Computed values

Cl-terminated Si(100)-(2×1) (one Cl per dimer atom), etch step (*Si)2(*SiCl)SiCl + HF(g) → (*Si)2(*SiCl)SiF + HCl(g) (HF replacing Cl), supercell cross-section 1.18 nm²; rev-vdW-DF2//r²SCAN+rVV10 (remark: r2SCAN+rVV10 missed its lab check on barriers); activation barrier (from the adsorbed state) 0.94 eV; transition-state energy (relative to the separated reactants) 0.81 eV; reverse barrier (from the adsorbed products) 1.09 eV
bare Pt(111) surface, reaction SiMe3(NMe2) → SiMe3* + NMe2* (SiMe3(NMe2) = (dimethylamino)trimethylsilane), simulation cell cross-section 1.07 nm²; optB88-vdW//r²SCAN+rVV10 (remark: r2SCAN+rVV10 missed its lab check on barriers; its electronic state is in doubt); activation barrier (from the adsorbed state) 1.00 eV; transition-state energy (relative to the separated reactants) -0.31 eV
non-crystalline HfO2 with 6.7 surface OH groups per square nanometer, reaction O-H* + ZrCl4 → O-ZrCl3* + HCl, simulation cell cross-section 1.19 nm²; ωB97M-V//r²SCAN+rVV10 (remark: r2SCAN+rVV10 missed its lab check on barriers; includes a surface proton's move; one patch of a glass that a learned potential made); activation barrier (from the adsorbed state) 1.19 eV
clean (100)-oriented TiN surface, reaction Mo(cht)(CO)3 → Mo(cht)(CO)2* + CO* (Mo(cht)(CO)3 = tricarbonyl(cycloheptatriene)molybdenum) at a full inhibitor layer of butylphosphonic acid (bound by BuPO3H2 → PC4H10O3* + ½ H2; 5.6 per nm²), less one molecule per cell,, simulation cell cross-section 1.78 nm²; r²SCAN+rVV10 (remark: not checked against measurements; a surface atom is drawn up, over an unknown barrier; from a constrained structure, not a true saddle; its electronic state is in doubt); activation barrier (from the adsorbed state) 8.25 eV
bare Co(0001) surface, reaction HfCp(NMe2)3 → Hf(NMe2)3* + C5H5* (HfCp(NMe2)3 = (cyclopentadienyl)tris(dimethylamido)hafnium), simulation cell cross-section 0.84 nm²; RPBE//r²SCAN+rVV10 (remark: r2SCAN+rVV10 missed its lab check on barriers; crowded by its periodic images; from a constrained structure, not a true saddle); activation barrier (from the adsorbed state) -0.85 eV
Si0.5Ge0.5(100)-(2×1) with the dangling bond of each dimer atom saturated by one Cl, reaction SiH2Cl2 → SiH2Cl* + Cl* (opening one of the surface's Si-Ge bonds), simulation cell cross-section 1.22 nm²; HSE06-D3(BJ)//r²SCAN+rVV10 (remark: r2SCAN+rVV10 missed its lab check on barriers; a lower path may exist; one random arrangement of the alloy); activation barrier (from the adsorbed state) 2.35 eV; transition-state energy (relative to the separated reactants) 2.04 eV
methylated a-SiO2 (SiOCH model) with 2.8 Si-CH3 and 1.4 OH per nm², reaction O-H* + Al(iBu)3 → O-Al(iBu)2* + isobutane (Al(iBu)3 = triisobutylaluminium), simulation cell cross-section 1.45 nm²; optB88-vdW//r²SCAN+rVV10 (remark: r2SCAN+rVV10 missed its lab check on barriers; crowded by its periodic images; one patch of a glass that a learned potential made; the slab may have a lower form); activation barrier (from the adsorbed state) 0.32 eV
β-Si3N4(0001) with 6.0 OH and 6.0 NH per nm², etch step (*N)2(*NH)Si(OH) + HF(g) → (*N)2SiF(OH)···*NH2 (HF adding across the Si-N back bond (to *NH)), 1.50 nm² cell; r²SCAN+rVV10 (remark: this method missed its lab check on barriers; the surface is metastable, as it has a lower form); activation barrier (from the adsorbed state) 1.07 eV; transition-state energy (relative to the separated reactants) 0.48 eV; reverse barrier (from an intermediate) 0.17 eV
clean AlN(10-10), reaction In(CH3)3(g) → In(CH3)2* + CH3* (dissociative adsorption; In(CH3)2 goes to the N atom and CH3 to the Al atom) at two top atoms that surface each other across a trough (bare Al and bare N), 1.23 nm² cell; r²SCAN+rVV10 (remark: this method missed its lab check on barriers; no saddle was found; the barrier from the intact adsorbed state is unknown); activation barrier (from the start of the path) 0.00 eV
amorphous form of AlOF, ligand transfer F* + Hacac → acac* + HF, which hands acac to a top Al atom (originally bonded to 4 F and 2 O), 1.39 nm^2 surface supercell; RPBE//r²SCAN+rVV10 (remark: r2SCAN+rVV10 missed its lab check on barriers; a higher saddle may lie on the way; a lower path may exist; one site of one small amorphous model; the barrier may be largely the molecule's release from another site; the starting site has a lower form); activation barrier (from the adsorbed state) 2.19 eV; transition-state energy (relative to the separated reactants) 2.16 eV
bare (001) face of TiSi2 in the C54 structure (Strukturbericht notation), reaction HfCp2Cl2 → Hf(C5H5)2Cl* + Cl* (HfCp2Cl2 = dichlorobis(cyclopentadienyl)hafnium), simulation cell cross-section 1.57 nm²; rev-vdW-DF2//r²SCAN+rVV10 (remark: r2SCAN+rVV10 missed its lab check on barriers; the adsorbed molecule has a nearly broken bond; the slab has a lower form); activation barrier (from the adsorbed state) 0.55 eV
amorphous MoO3 with an OH density of 4.1 nm⁻², as a model of native Mo oxide, reaction [C2H5O]* + Hf(NMe2)4 → NMe2* + [C2H5O]Hf(NMe2)3 (Hf(NMe2)4 = tetrakis(dimethylamido)hafnium) at a full inhibitor layer of ethanol (bound by EtOH + OH* → C2H5O* + H2O; 3.4 per nm²), less one molecule per cell,, simulation cell cross-section 1.46 nm²; HSE06-D3(BJ)//r²SCAN+rVV10 (remark: not checked against measurements; a higher saddle may lie on the way; a structure isn't fully relaxed; from a constrained structure, not a true saddle; its electronic state is in doubt; one patch of a glass that a learned potential made); activation barrier (from the adsorbed state) 0.71 eV
clean p(2×2)-reconstructed Ge(100) surface with asymmetric dimers, reaction B2H6 → B2H5* + H*, simulation cell cross-section 1.28 nm²; optB88-vdW//r²SCAN+rVV10 (remark: r2SCAN+rVV10 missed its lab check on barriers; a lower path may exist; other bonds change too); activation barrier (from the adsorbed state) 0.70 eV; transition-state energy (relative to the separated reactants) 0.32 eV
clean Si(001)-2×1 at an in-plane strain of +3.0%, reaction P (second layer) + Si (top layer) → P (top layer) + Si (second layer) (direct exchange between the top two layers; the two bonded atoms swap places directly, with no adatom or vacancy to help), periodic surface cell, 2.51 nm²; HSE06-D3(BJ)//r²SCAN+rVV10 (remark: not checked against measurements; a bare dimer is flat rather than buckled in some state; its electronic state is in doubt; on this stretched face a flat dimer may be lower); activation barrier 1.34 eV; reverse barrier 2.00 eV
anatase TiO2(001) hydroxylated to 4.7 terminal OH per nm², etch step *Ti + *OH + HF(g) + HF(g) → *Ti-F + HF(g) + H2O(g) (HF turning OH into H2O, with a second HF as the proton's relay), 1.28 nm^2 surface supercell; ωB97M-V//r²SCAN+rVV10 (remark: not checked against measurements); activation barrier (from the adsorbed state) 0.43 eV; transition-state energy (relative to the separated reactants) -0.65 eV
otherwise H-covered 4H-SiC(000-1), reaction C2H5* → H* + C2H4(g) (β-hydride elimination; the group's β H atom goes to the C atom that bore the alkyl) at two neighbouring top atoms (C-C2H5 and C-H), 0.98 nm² cell; RPBE//r²SCAN+rVV10 (remark: not checked against measurements; a lower path may exist); activation barrier 3.74 eV; reverse barrier (from the adsorbed products) 3.46 eV